According to r2SCAN on r2SCAN+rVV10 geometries, intact adsorbed O3 on amorphous InGaZnO₄ with 6.9 OH groups/nm² (coverage 0.86 per nm²) (remark: one small patch, and a learned potential made the glass; the surface is metastable, as it has a lower form; a bond of the surface opens) has an adsorbate-induced vacuum level shift relative to the adsorbate-free surface of 0.54 eV. According to rev-vdW-DF2, the reaction ScCp2* + AlH3Cl* → ScHCp2* + AlH2Cl* on Al/Sc-terminated Al3Sc(111) (remark: this method puts whole depositions too far uphill) has a reaction energy at infinite separation of the adsorbed species of -0.42 eV. At the optB88-vdW//rev-vdW-DF2 level, CHCHO adsorbed on Rh(111) (remark: the same calculation in rev-vdW-DF2 missed its lab check) shows a formation energy E_f with respect to gaseous CH₄, H₂O and H₂ of 2.10 eV. At the DD-PBE0 on r2SCAN geometries level, amorphous SiOₓ (x = 1.5) containing one interstitial Zn atom (mean over cells' lowest sites) (remark: not checked against measurements; the glass is a bond-switching model) shows a (+2/0) CTL above the VBM of 1.86 eV. According to PW6B95-D3(BJ)//ωB97X-D3(BJ), the reactant complex of the gas-phase oxidative addition Rh(C2H4)Cp + HI → RhH(C2H4)CpI (singlet) (remark: not checked against measurements) has a relative enthalpy ΔH at 298 K (isolated reactants taken as zero) of -71.0 kJ/mol. According to r2SCAN, an additional Sb atom in carbon-doped oxide (SiCOH) with one methyl per Si atom (charge 0, mean over cells' lowest sites) (remark: this method missed its lab check; the glass is a bond-switching model) has a nearest-neighbour distance from Sb of 1.87 Å. At the r2SCAN+rVV10 level, EtI adsorbed on amorphous SiO2 with 4.1 Si-CH3 per nm² (coverage 0.69 per nm², intact) (remark: not checked against measurements; one small patch, and a learned potential made the glass) shows a binding energy to the surface (negative if bound) of -0.50 eV. At the RPBE//rev-vdW-DF2 level, the step Ta(CH₃)₃Cl₂* + H* → Ta(CH₃)₂Cl₂* + CH₄* on TaSi₂(10-12) with Si termination (remark: this method puts whole depositions too far uphill; the surface itself rearranges) shows a reaction energy at infinite separation of the adsorbed species of -1.39 eV. According to r2SCAN with semicore states, a Zn atom (bonded to 4 O at 1.85 to 2.10 Å) in amorphous mixed oxide of indium, gallium and zinc in the atomic proportions 2:3:1 (defect-free, quenched sample 1) (remark: such values missed their lab check; a learned potential made the glass) has a C_Q(⁶⁷Zn) of -26.6 MHz. At the PBEsol level, a single Ni adatom on W(110) (remark: the same calculation in r2SCAN+rVV10 missed its lab check on barriers) shows a lowest hopping diffusion barrier of 0.505 eV. According to LAK with a full core hole on r2SCAN geometries, an O atom (of a hydroxyl; neighbours In at 2.23 Å (which has 6 O), In at 2.35 Å (6 O), In at 2.41 Å (6 O); H at 0.971 Å; 0.97 Å from the defect) at interstitial H (charge +1; as a hydroxyl; nearest metals In at 2.5 Å, In at 2.6 Å, In at 2.6 Å, In at 2.9 Å and In at 3.1 Å) in amorphous mixed oxide of indium, gallium and zinc in the atomic proportions 10:1:1 (remark: such values missed their lab check; a learned potential made the glass) has an O K-edge absorption onset shift relative to the same atom without the defect of 1.91 eV and a change in oxygen K-edge X-ray absorption centroid energy from that of the same atom without the defect of 1.00 eV. At the r2SCAN-D4//ωB97X-D3(BJ) level, the gas-phase electron–BHCl₂ collision process yielding the BCl₂⁺ fragment ion, a neutral H atom and 2 free electrons (remark: not checked against measurements) shows a thermodynamic threshold energy at 0 K of 11.69 eV. At the HSE06 on r2SCAN geometries level, a Ga atom (bonded to 5 O at 1.83 to 2.00 Å) in amorphous oxide of Ga and Zn in the atomic ratio 5:1 (defect-free, quenched sample 1) (remark: such values missed their lab check; a learned potential made the glass) shows a C_Q (e²qQ/h) of ⁷¹Ga of -8.1 MHz. According to RPBE//rev-vdW-DF2, a (11-21)-oriented surface of Ni₂Al₃ (P-3m1) (outer planes as cut: Ni/Al/Ni/Al at depths of 0.0/0.3/0.5/0.9 Å, axes: 4.0 × 4.0 × 4.9 Å) (remark: not checked against measurements) has a WF of 4.27 eV. According to r2SCAN+rVV10, the reaction Ru(tmm)(CO)3 → C7H5O3Ru* + H* (by C-H scission; Ru(tmm)(CO)3 = tricarbonyl(trimethylenemethane)ruthenium) at a full inhibitor layer of aniline (bound by aniline → C6H6N* + ½ H2; 2.0 per nm²) on bare cobalt(0001) (1.47 nm² cell) (remark: not checked against measurements; the inhibitors move aside, over an unknown barrier; the top may be a constrained point on the way into the layer) has an energy of the transition state with respect to the separated reactants of 0.01 eV and a ΔETS = ETS(with inhibitor) − ETS(without inhibitor), best site on each surface of 2.39 eV. According to r2SCAN-D4/SMD//B3LYP-D4, the aqueous reaction of H₃PO₄ with SiF₃-OB(OH)₂ (a model cluster for borosilicate glass) that breaks the Si–O bond (3 further explicit waters, etchant at 1 mol/L, associative path) (remark: this method missed its lab check; rough, as its top isn't a saddle) has a largest free energy barrier at 25 °C measured from the reactants or any preceding minimum of 23.3 kJ/mol and a log10(k_Eyring/s⁻¹) per bond at 25 °C with 1 mol/L etchant of 8.7. According to ωB97M-V//r2SCAN+rVV10, the reaction N-H* + SiH(NMe2)3 → N-Si(NMe2)3* + H2 (first ligand exchange) on β-Si₃N₄(0001) surface with 6.0 NH₂/nm² and 6.0 NH/nm² (1.50 nm² cell) (remark: r2SCAN+rVV10 missed its lab check on barriers; includes a rearrangement after desorption) has a max(Ej − Ei) over all states i and later states j of the reaction path, including the desorbed state of 2.15 eV. According to RPBE//r2SCAN+rVV10, the reaction Cd* + 2 F* + 2 Al(CH3)3(g) → Cd vacancy + Cd(CH3)2(g) + 2 AlF(CH3)2(g) at a top Cd atom (originally bonded to 7 F) on CdF₂ (111) surface (1.50 nm² cell) (remark: r2SCAN+rVV10 missed its lab check on which materials etch) has an overall energy of reaction per atom etched of -0.26 eV. At the scalar-relativistic CCSD(T) level, a free pair of neutral carbon and tin atoms (lowest electronic state found, relative to the separate atoms) (remark: not checked against measurements) shows an interaction energy at a separation of 0.45 Å of 863.5 eV, an interaction energy at a separation of 0.5 Å of 644.5 eV, an interaction energy at a separation of 0.6 Å of 362.5 eV, an interaction energy at a separation of 0.7 Å of 209.9 eV, an interaction energy at a separation of 0.8 Å of 126.3 eV and an interaction energy at a separation of 0.9 Å of 78.24 eV. At the HSE06 level, F hopping between interstitial positions in 4H-SiC (P6₃mc) (path: the lowest for long-range travel within one plane, charge -1) (remark: not checked against measurements) shows a migration energy barrier of 2.44 eV. At the rev-vdW-DF2 level, the C(CC)CHCHCHCH ring adsorbed on Mo(110) shows a nearest surface Mo distance from adsorbate C of 2.02 Å and a largest C-C bond length inside the adsorbate of 1.50 Å. At the CCSD(T)//ωB97X-D3(BJ) level, the gas-phase dissociative electron attachment e⁻ + AlH2(CF3) → AlH(CF3)⁻ + H (remark: not checked against measurements) shows a thermodynamic threshold energy at 0 K of 1.67 eV. According to PBE0-D3(BJ), gaseous InMe3(py) (py: pyridine) has a μ of 5.68 D, an E_HOMO of -6.27 eV, a calculated E_LUMO − E_HOMO of 4.53 eV, a zero-point vibrational energy (ZPVE) of 515.4 kJ/mol, an absolute entropy at 298 K (standard state) of 506 J/(mol K) and a strongest IR band position (harmonic) of 3127 cm^-1. At the r2SCAN+rVV10//rev-vdW-DF2 level, the surface step MoF₅* + SiCl₃* → MoF₄* + SiCl₃F* on the silicon-terminated (110) face of Mo₃Si (remark: the same calculation in rev-vdW-DF2 missed its lab check; further bonds break past the saddle) shows a reaction barrier referenced to the separately adsorbed reactants of 1.01 eV.